Calculated properties

Formula	Symmetry	Case	Functional	Remark	Maximum zone-center phonon frequency (no LO-TO splitting) [1/cm]
HgMg4Se4Te	#44	-	PET-OMAD-S (machine-learned potential)	without LO-TO splitting	300
CoPt5	#189	-	SevenNet-0 (machine-learned potential)	without LO-TO splitting	124
Ga3B4P7	#119	-1% biaxial strain in the (100) plane	DFT-r2SCAN	without LO-TO splitting	729
Nb3Mn2Pd	#123	-	SevenNet-0 (machine-learned potential)	without LO-TO splitting	264
Cd3Zn3S2Te4	#8	+1% biaxial strain in the (001) plane	DFT-r2SCAN	without LO-TO splitting	271
In5As4Sb	I-4m2	+0.8% uniaxial strain along [001]	GFN1-xTB (tight binding)	without LO-TO splitting	234
alpha-Bi2O3	P21/c	at 5 GPa	DFT-PBEsol	without LO-TO splitting	532
HfMo2PtS8	#12	-	DFT-r2SCAN	without LO-TO splitting	351